With PET-OMat-S (machine-learned potential), we obtain for Al5PAs3Sb(11-20) surface in R3m (4.0 Å thick film) a surface energy of 0.53 J/m².
Calculations on FeB-type titanium monosilicide with SevenNet-0 (machine-learned potential) yield a volume of 14.9 Å³ per atom.